1. Zr2HfSc (P4/mmm): DFT-HSE06 formation enthalpy 0.09 eV/atom
2. V3HfC4 (Pm-3m): r2SCAN-L formation enthalpy -0.56 eV/atom
3. Cu7Si (Fm-3m): DFT-HSE06 formation enthalpy -0.04 eV/atom
4. Al2In2NSb3 (R3m): optB86b-vdW (remark: doubtful: it includes the strain energy of another functional's geometry) formation enthalpy 0.09 eV/atom
5. ZnSiO3 (C2/m): DFT (LDA) (remark: doubtful: it includes the strain energy of another functional's geometry) formation enthalpy -2.49 eV/atom [expt.: ZnSiO3 (orthorhombic, Pbca): formation enthalpy = -1232 kJ/mol]
6. CsFr3Br4F4 (Amm2): r2SCAN+SOC (remark: doubtful: it includes the strain energy of another functional's geometry) formation enthalpy -1.99 eV/atom
7. PdZnCu2 (Fm-3m): rev-vdW-DF2 formation enthalpy -0.16 eV/atom
8. NaLi5O6 (Cm): DFT-r2SCAN formation enthalpy -1.43 eV/atom
9. La2Ni3P4 (P-4m2): DFT-r2SCAN formation enthalpy -1.10 eV/atom
10. HfGe (P63/mmc), started as wurtzite: AM05 formation enthalpy -0.21 eV/atom
11. Mn3Nb2Sc (P4/mmm): DFT-r2SCAN formation enthalpy 0.02 eV/atom
12. MgAs2 (I4122): revTPSS formation enthalpy -0.37 eV/atom